Task: estimate the B3LYP-D4/C-PCM with no outer waters result for the [In(CN)(H₂O)₆]2+ cation in aqueous media (pentagonal bipyramidal, singlet, ligand bound by 1 C; ligand, in any protonation state: cyanide).
Answer: length of the indium–carbon bond to the ligand 2.174 Å, min. In–water bond length 2.200 Å and length of the longest indium–water bond 2.364 Å